DFT results

With vdW-DF2, we obtain for IST (In3SbTe2) in No. 71 (external pressure of 1 GPa) a volume of 33.5 Å³/atom. Calculations on Zn3PI3 in No. 6 (uniaxial strain ∥ [100]: -1.2%) with PET-OMat-S (machine-learned potential) yield a volume of 30.9 Å³/atom. With DFT-PBEsol, we obtain for RuNbK2O6 in No. 225 a volume of 12.0 Å³/atom. With PET-OMat-S (machine-learned potential), we obtain for MgSbSe2I in C2/m a volume of 28.8 Å³/atom. Calculations on RuNiLaGe2 in No. 119 with TM yield a volume of 17.6 Å³/atom. Calculations on Ga2TiMg in No. 123 with PET-MAD-S 1.6 (machine-learned potential) yield a volume of 16.3 Å³/atom. With BEEF-vdW, we obtain for Y2ScInN4 in P4/mmm (-1.5% biaxial strain in the (001) plane) a volume of 13.5 Å³/atom. With MACE-MPA-0 (machine-learned potential), we obtain for Zn2PCl2 in No. 12 a volume of 21.5 Å³/atom. With BEEF-vdW, we obtain for SnNi6W in No. 123 a volume of 12.7 Å³/atom. With BEEF-vdW, we obtain for Cd4BeMgSe2Te4 in No. 5 (uniaxial strain ∥ [010]: +1%) a volume of 31.7 Å³/atom. Calculations on ZnHgPb2Te4 in No. 25 with PET-OMAD-S (machine-learned potential) (remark: doubtful: it relaxed to a cell whose proportions differ from the given one's by over 8%) yield a volume of 36.5 Å³/atom. Calculations on Ca2SrP2 in No. 164 with hybrid DFT (HSE06) yield a volume of 28.7 Å³/atom.